Simulation summary

PBEsol with a finer k-mesh on r2SCAN+rVV10 geometries run on short-circuited ZrB₂/wz-Al₀.₆₇Sc₀.₃₃N/ZrB₂ heterostructure (Zr-terminated electrodes, all layers (0001)-oriented), ZrB₂ of AlB₂ structure type constrained to the film's in-plane cell, ordered alloy 8 cationic layers thick with minority cations along zigzag chains, one domain, sharp interfaces (remark: the same calculation in HSE06 missed its lab check; carriers spilled into the film in r2SCAN+rVV10, so barriers and fields reflect a pinned band edge, not the interface) finished: electron barrier (interface that the polarization points away from) = -0.36 eV, electron barrier (interface that the polarization points toward) = 0.93 eV, hole barrier (interface that the polarization points away from) = 3.31 eV, hole barrier (interface that the polarization points toward) = 2.01 eV